1. Zr4Pd2Bi5Sb in Fmm2: r²SCAN Bi–neighbour distance averaged over the 5 closest atoms 3.007 Å